Relaxed structures from a DFT study of the reaction O-GaEt2* + OH → O-GaEt(OH)* + Et (ligand's substitution by a radical; following O-H* + GaEt3 → O-GaEt2* + C2H6; the grafted Ga is bonded to one O and one OH of the surface) on α-cristobalite SiO2(101) with 4.9 single silanols per nm²

They can include metastable forms and reference structures, such as a clean host or a free molecule. Learned potentials proposed many of the starting structures, and made any amorphous part.

A slab (C4GaH26O65Si32, net moment 1 μB), relaxed in r2SCAN+rVV10 with the first 40 atoms held:
128
Lattice="12.8567 0 0 -2.0524 12.6918 0 0 0 25" pbc="T T F"
H 7.08 2.814 6
H 3.353 5.987 6
H -0.375 9.16 6
H 8.755 12.333 6
H 1.73 0.184 6.474
H 10.859 3.357 6.474
H 7.132 6.53 6.474
H 3.405 9.703 6.474
O 5.86 1.102 7.332
O 2.133 4.275 7.332
O 11.262 7.448 7.332
O 7.535 10.621 7.332
Si 6.589 2.542 7.355
Si 2.862 5.715 7.355
Si -0.866 8.888 7.355
Si 8.264 12.061 7.355
Si 2.254 0.295 7.843
O 9.267 0.518 7.774
Si 11.383 3.467 7.843
O 5.539 3.691 7.774
Si 7.656 6.64 7.843
O 1.812 6.864 7.774
Si 3.929 9.813 7.843
O 10.941 10.037 7.774
O 0 2.816 7.898
O 9.129 5.989 7.898
O 5.402 9.162 7.898
O 1.675 12.335 7.898
Si 5.232 0.017 8.345
O 2.383 1.84 8.29
Si 1.505 3.19 8.345
O 11.512 5.013 8.29
Si 10.634 6.363 8.345
O 7.785 8.186 8.29
Si 6.907 9.536 8.345
O 4.058 11.358 8.29
O 7.806 2.577 8.414
O 4.078 5.75 8.414
O 0.351 8.923 8.414
O 9.481 12.096 8.414
Si 9.108 1.72 8.848
Si 1.647 8.066 8.846
Si 10.779 11.24 8.845
O 10.408 2.679 8.861
Si 5.377 4.891 8.854
O 6.679 5.846 8.864
O 2.953 9.017 8.867
O -0.772 12.191 8.865
O 5.278 0.619 9.84
O 1.556 3.845 9.817
O 10.659 7.003 9.827
O 6.895 10.153 9.841
O 8.951 1.132 10.341
O 5.182 4.307 10.348
O 1.411 7.489 10.337
O 10.565 10.671 10.339
O 0.166 2.116 11.196
Si 4.67 0.368 11.309
Si 0.912 3.55 11.258
O 9.214 5.361 11.265
Si 10.016 6.763 11.285
O 5.499 8.513 11.344
Si 6.296 9.924 11.326
O 1.848 11.636 11.335
O 3.625 1.565 11.621
O -0.14 4.717 11.622
O 9.029 7.98 11.653
O 5.3 11.133 11.723
Si 1.955 7.633 11.849
Si -1.731 10.856 11.842
Si 9.469 1.372 11.857
Si 5.698 4.494 11.873
O 3.423 6.989 11.977
O -0.268 10.188 11.977
O 10.94 0.742 12.089
O 7.168 3.859 12.061
O 9.601 2.944 12.196
O -1.578 12.413 12.25
Si 12.487 1.095 12.34
O 5.819 6.054 12.265
O 2.08 9.175 12.323
O 5.827 0.424 12.43
O 2.075 3.57 12.383
Si 8.698 4.274 12.357
O 11.206 6.743 12.386
Si 4.937 7.402 12.386
O 7.502 9.94 12.402
Si 1.25 10.569 12.397
Si 3.395 2.707 12.743
Si -0.352 5.857 12.749
O 8.428 0.638 12.834
O 4.661 3.704 12.839
O 0.935 6.839 12.832
Si 8.832 9.116 12.796
O 10.112 10.102 12.846
Si 5.128 12.306 12.842
O -0.149 1.801 13.799
O 8.814 4.884 13.856
O 5.075 7.918 13.91
O 1.345 11.168 13.889
H 0.764 1.786 14.12
H -0.821 8.94 14.129
O 3.046 1.976 14.165
H 9.7 5.067 14.188
O -0.658 5.167 14.194
H 3.404 1.085 14.254
H -0.439 4.232 14.277
O 8.719 8.476 14.28
H 4.443 8.576 14.262
O 5.037 11.753 14.347
H 7.932 7.954 14.464
H 4.474 10.99 14.579
H 1.27 7.916 15.063
C -0.79 8.705 15.191
O 3.488 9.714 15.246
H 11.494 7.771 15.314
Ga 1.782 10.398 15.463
C 0.586 8.486 15.69
H -1.338 9.468 15.746
H 3.902 9.506 16.09
H 3.719 0.673 16.45
H 0.731 8.363 16.76
C 1.352 11.319 17.148
H 3.131 12.593 17.05
H 0.267 11.417 17.213
C 2.053 12.675 17.202
H 1.673 10.666 17.963
H 3.947 0.456 18.176

A slab (C4GaH26O65Si32, net moment 1 μB), relaxed in r2SCAN+rVV10 with the first 40 atoms held:
128
Lattice="12.8567 0 0 -2.0524 12.6918 0 0 0 25" pbc="T T F"
H 7.08 2.814 6
H 3.353 5.987 6
H -0.375 9.16 6
H 8.755 12.333 6
H 1.73 0.184 6.474
H 10.859 3.357 6.474
H 7.132 6.53 6.474
H 3.405 9.703 6.474
O 5.86 1.102 7.332
O 2.133 4.275 7.332
O 11.262 7.448 7.332
O 7.535 10.621 7.332
Si 6.589 2.542 7.355
Si 2.862 5.715 7.355
Si -0.866 8.888 7.355
Si 8.264 12.061 7.355
Si 2.254 0.295 7.843
O 9.267 0.518 7.774
Si 11.383 3.467 7.843
O 5.539 3.691 7.774
Si 7.656 6.64 7.843
O 1.812 6.864 7.774
Si 3.929 9.813 7.843
O 10.941 10.037 7.774
O 0 2.816 7.898
O 9.129 5.989 7.898
O 5.402 9.162 7.898
O 1.675 12.335 7.898
Si 5.232 0.017 8.345
O 2.383 1.84 8.29
Si 1.505 3.19 8.345
O 11.512 5.013 8.29
Si 10.634 6.363 8.345
O 7.785 8.186 8.29
Si 6.907 9.536 8.345
O 4.058 11.358 8.29
O 7.806 2.577 8.414
O 4.078 5.75 8.414
O 0.351 8.923 8.414
O 9.481 12.096 8.414
Si 9.107 1.72 8.85
Si 1.647 8.066 8.846
Si 10.778 11.24 8.846
O 10.408 2.678 8.862
Si 5.376 4.89 8.855
O 6.68 5.845 8.864
O 2.954 9.015 8.868
O -0.772 12.19 8.865
O 5.3 0.645 9.827
O 1.56 3.836 9.82
O 10.658 6.993 9.832
O 6.897 10.147 9.843
O 8.944 1.134 10.343
O 1.405 7.499 10.34
O 10.557 10.673 10.342
O 5.17 4.314 10.351
O 0.154 2.107 11.193
O 1.862 11.617 11.231
Si 4.673 0.357 11.279
Si 0.913 3.534 11.258
O 9.216 5.342 11.27
Si 10.018 6.746 11.291
Si 6.307 9.904 11.329
O 5.528 8.483 11.35
O 3.611 1.534 11.605
O -0.129 4.711 11.621
O 9.032 7.96 11.665
O 5.294 11.099 11.727
Si -1.734 10.849 11.845
Si 9.452 1.359 11.865
Si 5.68 4.478 11.882
Si 1.947 7.647 11.852
O 3.414 7.002 11.974
O -0.263 10.197 11.959
O 10.926 0.735 12.094
O 7.155 3.849 12.054
O 9.578 2.928 12.223
Si 12.473 1.09 12.341
O 5.79 6.031 12.306
O 2.072 9.191 12.326
Si 1.259 10.599 12.335
O -1.593 12.406 12.263
O 5.815 0.391 12.416
O 2.071 3.538 12.388
Si 8.681 4.265 12.362
O 11.204 6.718 12.398
Si 4.93 7.394 12.396
O 7.518 9.936 12.398
Si 3.388 2.664 12.741
O 8.413 0.608 12.833
O 4.652 3.664 12.838
Si -0.343 5.845 12.751
O 0.928 6.85 12.835
Si 8.84 9.102 12.805
Si 5.113 12.275 12.839
O 10.132 10.075 12.855
O -0.164 1.806 13.796
O 1.374 11.292 13.787
O 8.774 4.886 13.858
O 5.042 7.936 13.915
H 0.75 1.796 14.116
H 3.31 0.975 14.167
O 3.051 1.906 14.152
H -0.466 4.187 14.237
O -0.612 5.14 14.197
H 9.644 5.129 14.188
H 4.384 8.577 14.244
O 8.709 8.471 14.29
H 0.05 8.788 14.331
O 5.007 11.719 14.343
H 7.903 7.982 14.479
H 4.423 10.971 14.565
O 3.346 9.694 15.218
C 0.165 8.815 15.413
Ga 1.694 10.502 15.383
H 1.724 7.344 15.554
H -0.633 9.332 15.939
H 0.126 6.798 16.008
C 0.815 7.656 16.069
H 3.716 9.453 16.074
H 4.328 0.632 16.394
H 0.255 11.871 16.923
C 1.271 11.487 17.031
H 1.023 7.83 17.126
C 2.291 12.61 17.219
H 3.312 12.231 17.299
H 1.274 10.788 17.869
H 4.127 0.478 18.133

A slab (C4GaH26O65Si32, net moment 1 μB), relaxed in r2SCAN+rVV10 with the first 40 atoms held:
128
Lattice="12.8567 0 0 -2.0524 12.6918 0 0 0 25" pbc="T T F"
H 7.08 2.814 6
H 3.353 5.987 6
H -0.375 9.16 6
H 8.755 12.333 6
H 1.73 0.184 6.474
H 10.859 3.357 6.474
H 7.132 6.53 6.474
H 3.405 9.703 6.474
O 5.86 1.102 7.332
O 2.133 4.275 7.332
O 11.262 7.448 7.332
O 7.535 10.621 7.332
Si 6.589 2.542 7.355
Si 2.862 5.715 7.355
Si -0.866 8.888 7.355
Si 8.264 12.061 7.355
Si 2.254 0.295 7.843
O 9.267 0.518 7.774
Si 11.383 3.467 7.843
O 5.539 3.691 7.774
Si 7.656 6.64 7.843
O 1.812 6.864 7.774
Si 3.929 9.813 7.843
O 10.941 10.037 7.774
O 0 2.816 7.898
O 9.129 5.989 7.898
O 5.402 9.162 7.898
O 1.675 12.335 7.898
Si 5.232 0.017 8.345
O 2.383 1.84 8.29
Si 1.505 3.19 8.345
O 11.512 5.013 8.29
Si 10.634 6.363 8.345
O 7.785 8.186 8.29
Si 6.907 9.536 8.345
O 4.058 11.358 8.29
O 7.806 2.577 8.414
O 4.078 5.75 8.414
O 0.351 8.923 8.414
O 9.481 12.096 8.414
Si 10.774 11.237 8.847
Si 9.109 1.721 8.85
O 10.408 2.679 8.862
Si 5.378 4.891 8.851
O 6.679 5.849 8.864
Si 1.649 8.066 8.852
O 2.954 9.018 8.865
O -0.774 12.186 8.867
O 5.249 0.655 9.825
O 1.553 3.821 9.829
O 10.687 7.01 9.819
O 6.895 10.16 9.84
O 5.196 4.303 10.344
O 1.452 7.489 10.349
O 10.507 10.662 10.331
O 8.952 1.15 10.353
O 0.176 2.084 11.228
O 9.237 5.312 11.187
Si 4.631 0.379 11.288
Si 0.918 3.523 11.276
Si 10.022 6.725 11.253
O 5.52 8.511 11.347
Si 6.306 9.929 11.325
O 1.849 11.626 11.262
O -0.136 4.697 11.629
O 8.998 7.914 11.612
O 3.585 1.557 11.657
O 5.314 11.128 11.744
Si 11.094 10.799 11.83
Si 9.464 1.364 11.876
Si 5.699 4.495 11.871
Si 1.947 7.66 11.88
O -0.289 10.155 11.868
O 10.932 0.738 12.114
O 7.181 3.891 12.089
O 3.419 7.033 12.084
O 9.59 2.932 12.253
Si 8.72 4.286 12.335
O 5.807 6.058 12.259
O 2.054 9.206 12.328
Si 1.202 10.589 12.335
O -1.623 12.348 12.275
O 5.822 0.462 12.374
Si 12.488 1.057 12.364
O 2.067 3.552 12.414
O 11.18 6.709 12.384
Si 4.952 7.421 12.404
O 7.519 9.937 12.396
Si -0.36 5.845 12.747
O 8.419 0.615 12.843
Si 3.397 2.702 12.79
O 4.675 3.695 12.831
O 0.911 6.843 12.827
Si 8.81 9.039 12.762
O 10.111 10 12.841
Si 5.085 12.319 12.821
O -0.13 1.739 13.831
O 8.919 5.005 13.791
O 1.196 11.269 13.77
O 5.044 7.997 13.922
H 0.786 1.716 14.144
H 9.82 4.966 14.142
O 3.082 2.059 14.245
O -0.692 5.148 14.185
H 8.68 7.366 14.229
H 5.914 8.273 14.231
O 8.498 8.313 14.186
H -0.366 4.25 14.307
O 4.829 11.721 14.299
H 3.724 1.436 14.643
H 4.145 12.206 14.805
H 1.418 8.318 14.902
H 3.468 9.878 14.962
H -1.38 11.864 15.302
Ga 1.543 11.342 15.519
O 4.688 0.142 15.58
H 2.794 7.505 15.593
C 2.093 8.338 15.759
C 2.883 9.59 15.836
C -1.071 12.039 16.334
H 1.284 0.394 16.419
H 4.871 0.475 16.463
H 1.533 8.129 16.669
H -0.266 10.041 16.683
H 3.329 9.861 16.79
C 0.042 11.084 16.764
H 10.902 11.904 16.965
H 0.378 11.264 17.787

A slab (C2GaH21O65Si32), relaxed in r2SCAN+rVV10 with the first 40 atoms held:
121
Lattice="12.8567 0 0 -2.0524 12.6918 0 0 0 25" pbc="T T F"
H 7.08 2.814 6
H 3.353 5.987 6
H -0.375 9.16 6
H 8.755 12.333 6
H 1.73 0.184 6.474
H 10.859 3.357 6.474
H 7.132 6.53 6.474
H 3.405 9.703 6.474
O 5.86 1.102 7.332
O 2.133 4.275 7.332
O 11.262 7.448 7.332
O 7.535 10.621 7.332
Si 6.589 2.542 7.355
Si 2.862 5.715 7.355
Si -0.866 8.888 7.355
Si 8.264 12.061 7.355
Si 2.254 0.295 7.843
O 9.267 0.518 7.774
Si 11.383 3.467 7.843
O 5.539 3.691 7.774
Si 7.656 6.64 7.843
O 1.812 6.864 7.774
Si 3.929 9.813 7.843
O 10.941 10.037 7.774
O 0 2.816 7.898
O 9.129 5.989 7.898
O 5.402 9.162 7.898
O 1.675 12.335 7.898
Si 5.232 0.017 8.345
O 2.383 1.84 8.29
Si 1.505 3.19 8.345
O 11.512 5.013 8.29
Si 10.634 6.363 8.345
O 7.785 8.186 8.29
Si 6.907 9.536 8.345
O 4.058 11.358 8.29
O 7.806 2.577 8.414
O 4.078 5.75 8.414
O 0.351 8.923 8.414
O 9.481 12.096 8.414
Si 9.106 1.719 8.856
O 10.407 2.675 8.864
Si 5.378 4.894 8.855
O 6.681 5.849 8.863
Si 1.651 8.065 8.852
O 2.954 9.02 8.863
Si 10.779 11.236 8.854
O -0.776 12.193 8.863
O 5.22 0.666 9.824
O 1.517 3.831 9.822
O 10.652 7.002 9.825
O 6.948 10.187 9.817
O 1.465 7.478 10.345
O 10.575 10.653 10.345
O 8.925 1.149 10.364
O 5.192 4.345 10.363
O 9.199 5.336 11.244
O 5.459 8.519 11.195
Si 6.258 9.926 11.24
O 1.689 11.724 11.244
Si 4.531 0.441 11.268
O 0.054 2.18 11.252
Si 0.843 3.597 11.264
Si 9.977 6.758 11.263
O 3.563 1.674 11.634
O -0.176 4.814 11.581
O 8.949 7.962 11.59
O 5.23 11.133 11.559
Si 9.389 1.356 11.906
Si 5.646 4.562 11.904
Si 1.919 7.725 11.88
Si 11.058 10.861 11.88
O -0.336 10.239 12.117
O 10.859 0.767 12.185
O 7.118 3.955 12.165
O 3.395 7.122 12.157
O 2.045 9.292 12.219
O -1.688 12.429 12.242
O 9.469 2.917 12.299
O 5.773 6.131 12.285
O 5.733 0.439 12.365
Si 12.42 1.128 12.393
O 1.994 3.637 12.393
Si 8.667 4.314 12.393
O 11.13 6.788 12.397
Si 4.94 7.508 12.359
O 7.396 9.947 12.388
Si 1.203 10.67 12.398
Si -0.396 5.93 12.737
Si 8.726 9.086 12.737
Si 4.992 12.27 12.675
O 8.328 0.536 12.836
Si 3.317 2.79 12.798
O 4.59 3.797 12.849
O 0.867 6.936 12.827
O 9.991 10.085 12.826
O 8.911 5.014 13.848
O 5.19 8.268 13.793
O 1.46 11.316 13.825
O -0.167 1.791 13.855
H 6.095 8.196 14.133
H 4.953 10.53 14.117
O 4.624 11.445 14.086
H 0.751 1.759 14.167
O 2.958 2.138 14.221
H 9.822 4.977 14.173
O -0.735 5.201 14.154
O 8.365 8.358 14.152
H -0.327 4.344 14.321
H 8.717 7.472 14.293
H 3.621 1.566 14.694
H 2.807 8.375 14.96
Ga 2.718 11.493 15.114
O 4.726 0.593 15.411
H 1.261 8.864 15.643
C 2.321 8.731 15.869
H 5.226 0.919 16.162
C 2.959 10.028 16.372
H 2.404 7.935 16.613
H 4.027 9.89 16.564
H 2.516 10.334 17.324

A slab (C2GaH21O65Si32), relaxed in r2SCAN+rVV10 with the first 40 atoms held:
121
Lattice="12.8567 0 0 -2.0524 12.6918 0 0 0 25" pbc="T T F"
H 7.08 2.814 6
H 3.353 5.987 6
H -0.375 9.16 6
H 8.755 12.333 6
H 1.73 0.184 6.474
H 10.859 3.357 6.474
H 7.132 6.53 6.474
H 3.405 9.703 6.474
O 5.86 1.102 7.332
O 2.133 4.275 7.332
O 11.262 7.448 7.332
O 7.535 10.621 7.332
Si 6.589 2.542 7.355
Si 2.862 5.715 7.355
Si -0.866 8.888 7.355
Si 8.264 12.061 7.355
Si 2.254 0.295 7.843
O 9.267 0.518 7.774
Si 11.383 3.467 7.843
O 5.539 3.691 7.774
Si 7.656 6.64 7.843
O 1.812 6.864 7.774
Si 3.929 9.813 7.843
O 10.941 10.037 7.774
O 0 2.816 7.898
O 9.129 5.989 7.898
O 5.402 9.162 7.898
O 1.675 12.335 7.898
Si 5.232 0.017 8.345
O 2.383 1.84 8.29
Si 1.505 3.19 8.345
O 11.512 5.013 8.29
Si 10.634 6.363 8.345
O 7.785 8.186 8.29
Si 6.907 9.536 8.345
O 4.058 11.358 8.29
O 7.806 2.577 8.414
O 4.078 5.75 8.414
O 0.351 8.923 8.414
O 9.481 12.096 8.414
Si 9.107 1.719 8.855
O 10.406 2.676 8.865
Si 5.378 4.894 8.855
O 6.681 5.849 8.863
Si 1.65 8.065 8.851
O 2.954 9.02 8.863
Si 10.78 11.236 8.853
O -0.776 12.194 8.863
O 5.219 0.664 9.825
O 1.517 3.833 9.821
O 10.651 7.003 9.824
O 6.947 10.184 9.819
O 1.46 7.48 10.344
O 10.578 10.651 10.344
O 8.93 1.147 10.362
O 5.196 4.343 10.364
O 9.193 5.344 11.245
O 5.458 8.523 11.204
Si 6.258 9.929 11.244
Si 4.533 0.442 11.27
O 0.055 2.184 11.254
Si 0.844 3.601 11.264
Si 9.975 6.764 11.263
O 1.694 11.723 11.254
O 3.563 1.674 11.636
O -0.177 4.816 11.581
O 8.952 7.971 11.59
O 5.234 11.14 11.561
Si 9.396 1.36 11.902
Si 5.649 4.561 11.905
Si 1.92 7.722 11.879
Si 11.063 10.862 11.878
O 3.394 7.114 12.145
O -0.332 10.237 12.12
O 10.865 0.769 12.187
O 7.12 3.954 12.169
O 2.048 9.287 12.227
O -1.68 12.431 12.233
O 9.477 2.923 12.286
O 5.775 6.131 12.284
O 5.737 0.446 12.366
Si 12.427 1.128 12.393
O 1.996 3.643 12.391
Si 8.67 4.317 12.392
O 11.129 6.791 12.398
Si 4.936 7.505 12.361
O 7.396 9.952 12.392
Si 1.207 10.666 12.405
Si -0.397 5.933 12.736
Si 8.728 9.093 12.739
Si 4.999 12.28 12.674
O 8.334 0.548 12.835
Si 3.317 2.792 12.797
O 0.868 6.936 12.827
O 9.994 10.092 12.827
O 4.592 3.796 12.851
O 8.918 5.007 13.85
O 5.172 8.255 13.802
O 1.46 11.304 13.836
O -0.157 1.783 13.858
H 4.973 10.554 14.133
O 4.637 11.465 14.091
H 0.763 1.754 14.165
O 2.952 2.14 14.22
H 9.831 4.972 14.169
O -0.741 5.208 14.155
H 6.072 8.177 14.151
O 8.371 8.367 14.155
H -0.309 4.367 14.341
H 8.741 7.49 14.307
H 3.611 1.564 14.696
Ga 2.732 11.497 15.11
O 4.699 0.595 15.418
H 3.453 9.215 15.797
H 5.203 0.929 16.162
H 1.008 9.325 16.431
C 3.059 10.058 16.373
C 1.791 9.639 17.123
H 3.847 10.36 17.068
H 1.388 10.455 17.724
H 1.989 8.802 17.796

A slab (C2GaH21O65Si32), relaxed in r2SCAN+rVV10 with the first 40 atoms held:
121
Lattice="12.8567 0 0 -2.0524 12.6918 0 0 0 25" pbc="T T F"
H 7.08 2.814 6
H 3.353 5.987 6
H -0.375 9.16 6
H 8.755 12.333 6
H 1.73 0.184 6.474
H 10.859 3.357 6.474
H 7.132 6.53 6.474
H 3.405 9.703 6.474
O 5.86 1.102 7.332
O 2.133 4.275 7.332
O 11.262 7.448 7.332
O 7.535 10.621 7.332
Si 6.589 2.542 7.355
Si 2.862 5.715 7.355
Si -0.866 8.888 7.355
Si 8.264 12.061 7.355
Si 2.254 0.295 7.843
O 9.267 0.518 7.774
Si 11.383 3.467 7.843
O 5.539 3.691 7.774
Si 7.656 6.64 7.843
O 1.812 6.864 7.774
Si 3.929 9.813 7.843
O 10.941 10.037 7.774
O 0 2.816 7.898
O 9.129 5.989 7.898
O 5.402 9.162 7.898
O 1.675 12.335 7.898
Si 5.232 0.017 8.345
O 2.383 1.84 8.29
Si 1.505 3.19 8.345
O 11.512 5.013 8.29
Si 10.634 6.363 8.345
O 7.785 8.186 8.29
Si 6.907 9.536 8.345
O 4.058 11.358 8.29
O 7.806 2.577 8.414
O 4.078 5.75 8.414
O 0.351 8.923 8.414
O 9.481 12.096 8.414
Si 9.104 1.719 8.849
Si 5.38 4.895 8.847
Si 10.775 11.237 8.85
O 10.407 2.674 8.863
O 6.681 5.849 8.865
Si 1.649 8.067 8.862
O 2.956 9.016 8.862
O -0.775 12.188 8.865
O 5.27 0.637 9.835
O 1.548 3.797 9.841
O 10.673 7.003 9.824
O 6.925 10.176 9.824
O 8.888 1.148 10.341
O 5.203 4.323 10.35
O 10.523 10.663 10.337
O 1.453 7.528 10.375
O 0.07 2.118 11.232
O 9.234 5.316 11.219
O 5.495 8.501 11.247
O 1.793 11.607 11.222
Si 4.621 0.327 11.277
Si 0.875 3.516 11.277
Si 10.016 6.734 11.266
Si 6.276 9.921 11.275
O 3.573 1.526 11.615
O -0.118 4.737 11.623
O 8.991 7.928 11.618
O 5.257 11.119 11.635
Si 9.401 1.34 11.864
Si 5.7 4.539 11.874
Si 1.92 7.711 11.921
Si 11.053 10.833 11.855
O 10.859 0.686 12.047
O -0.335 10.195 11.982
O 7.167 3.928 12.129
O 3.402 7.101 12.125
O 9.549 2.904 12.249
O 5.776 6.093 12.286
O -1.681 12.387 12.283
O 5.764 0.375 12.42
Si 12.393 1.081 12.371
O 2.041 3.485 12.414
Si 8.723 4.283 12.363
O 11.176 6.728 12.393
Si 4.944 7.478 12.384
O 2.008 9.253 12.383
O 7.45 9.928 12.384
Si 1.17 10.645 12.391
Si 3.412 2.697 12.697
O 8.346 0.598 12.833
O 4.652 3.719 12.808
Si -0.365 5.861 12.762
Si 8.758 9.058 12.757
O 10.037 10.045 12.845
Si 5.064 12.244 12.79
O 0.898 6.863 12.853
O -0.257 1.784 13.81
O 8.946 4.971 13.825
O 5.128 8.166 13.848
O 1.266 11.396 13.786
O 3.341 1.953 14.191
H 9.85 4.928 14.168
O -0.716 5.12 14.171
H 6.035 8.236 14.175
O 8.407 8.344 14.178
H -0.402 4.213 14.277
H 8.737 7.449 14.314
H 4.63 10.66 14.294
O 4.942 11.57 14.255
H 0.31 1.268 14.448
H 3.942 2.356 14.834
Ga 1.016 12.682 15.036
H -1.24 12.063 15.078
O 1.27 0.194 15.278
H 5.843 1.432 15.372
C 5.345 1.361 16.343
C 4.424 0.142 16.429
H 2.97 11.923 16.353
H 4.809 2.3 16.535
H 6.135 1.317 17.095
H 3.918 0.114 17.397
